DFT results

Compound, Case, Theory, Remark, Net spin on all the Al atoms [electrons], Net spin on all the F atoms [electrons], Net spin on all the O atoms [electrons]
sapphire (Al₂O₃), "F_O-F_O pair, q = -1, S = 1/2, approximately C1 symmetry", DD-PBE0 on HSE06 geometries, this charge is never the stable one, 0.66, 0.05, 0.28